Computed values

With r2SCAN, we obtain for the Li_Zn–N_O pair in zinc(II) oxide (defect charge -1, point group C3v) a mean N–Zn distance (defect N to 3 Zn neighbours) of 1.917 Å, a mean Li–O distance (defect Li to 3 O neighbours) of 1.929 Å and a net spin magnetic moment of 1 μB.